crystal & symmetry & system & method & remark & result \\
\hline
Y$_6$MnAs$_2$ & P$\bar{6}$2m & (10$\bar{1}$0) surface, 20.2 Å thick film & HSE06 & doubtful: it includes the strain energy of another functional's geometry & surface energy σ 0.84 J m-2 \\
C$_2$Co$_6$GaMg & Fm-3m & neutral Co antisite on the Mg site (CoMg), supercell of 40 atoms & v2-sregTM & doubtful & total spin magnetic moment of the cell 25.07 μ_B \\
famatinite-type Cu$_3$SbSe$_4$ & - & Sc substitutional on Sb (ScSb), site fraction 1/4 & HSE12s & - & N(E) within ~0.4 eV of E$_F$ 0.330 states/eV per atom \\
GeP$_3$Te$_4$Y$_8$ & R-3m & I substitutional on Te (ITe) (site 1 of 2), site fraction 1/8 & HSE06 & - & substitution energy E$_{sub}$ 1.20 eV \\
ordered Hg$_{0.75}$Zn$_{0.25}$S & Cm & (010) slab, film 10.1 angstroms in thickness & HSE06 & - & mean distance to the closest neighbouring atom 2.416 Å; film thickness measured between the outermost atomic centers 8.652 Å; shortest interatomic contact 2.276 Å \\
C$_5$HfNb$_2$Ta$_2$ & R-3m & neutral vacant Nb site (VNb), 40-atom supercell, referenced to the pure elements & r²SCAN+SOC & doubtful: it includes the strain energy of another functional's geometry & formation enthalpy 5.49 eV \\
Au$_4$Ca$_3$Ge$_2$ & C2/m & neutral vacant Au site (VAu) (9-fold site), 36-atom supercell, referenced to the pure elements & r²SCAN+SOC & doubtful: it includes the strain energy of another functional's geometry & formation enthalpy 1.52 eV \\
AuInSe$_3$Sn & Cmcm & (110) slab, film 11.5 angstroms in thickness & HSE06 & - & IP 5.68 eV \\
AlPtTh & P-62m & (10-10) slab, film 18.7 angstroms in thickness & r²SCAN & - & mean distance to the closest neighbouring atom 2.789 Å; film thickness measured between the outermost atomic centers 17.69 Å; shortest interatomic contact 2.595 Å \\
CuRh$_3$Ti$_2$ & P-3m1 & (10-10) slab, film 3.7 angstroms in thickness & r²SCAN+SOC & - & work function Φ 4.24 eV \\
Co2Te2ClBr & Pmm2 & - & HISS & - & net spin moment 0.10 μ_B/atom \\
GaSe$_4$Ta$_4$Te$_4$ & F-43m & Al substitutional on Ga (AlGa), site fraction 1/4 & BEEF-vdW & doubtful: it includes the strain energy of another functional's geometry & substitution energy E$_{sub}$ -0.19 eV \\
SiC & P3m1 & Cl substituting for C (site 2 of 5), 1 in 20 & PBEsol+D3(BJ) & doubtful & total spin magnetic moment of the cell 0.104 μ_B; largest atomic spin magnetic moment 0.006 μ_B \\
NTi$_2$Zn & - & (10-10) slab, ~13 Å thick, outermost Ti replaced by Hf & optPBE-vdW & - & work function Φ 4.03 eV \\
Hf$_3$O$_8$Si & Immm & - & r²SCAN & - & conduction-band effective mass 0.88 m_e \\
BiCa & P6$_3$/mmc & (10-10) slab, film 16.8 angstroms in thickness & SG4 & doubtful & N(E) within ~0.2 eV of E$_F$ 0.361 states/eV per atom \\